DFT results

r²SCAN+SOC run on tetragonal Ag2ZnSiTe4 [I-42m, no. 121], p-type conduction (remark: The undoped crystal's own electrons and holes change the coefficient by 10 μV/K or more up to 10¹⁸ per cm³ at 600 K and up to 10¹⁹ at 900 K, and the second set's often at heavier doping and lower temperature too. Those values, of which some even have their sign reversed, hang on the gap, and on giving electrons and holes the same relaxation time. r2SCAN usually makes a gap too narrow. HSE06 gives these bands a gap of 0.75 eV) finished: Seebeck coefficient at 900 K (doping 1e+18 per cm³) = -102 μV/K, Seebeck coefficient at 900 K (doping 1e+19 per cm³) = 228 μV/K, Seebeck coefficient at 900 K (doping 1e+20 per cm³) = 259 μV/K, Seebeck coefficient at 900 K (doping 1e+21 per cm³) = 122 μV/K
r²SCAN+SOC run on CaGa2As2O7 [R32], holes finished: Seebeck coefficient at 900 K (doping 1e+18 per cm³) = 841 μV/K, Seebeck coefficient at 900 K (doping 1e+19 per cm³) = 642 μV/K, Seebeck coefficient at 900 K (doping 1e+20 per cm³) = 444 μV/K, Seebeck coefficient at 900 K (doping 1e+21 per cm³) = 244 μV/K